When ZrTi₂Co₃ in P4/mmm is calculated with r2SCAN meta-GGA, the absorptive part ε2 of the interband dielectric function averaged from 800 to 2500 nm is 24.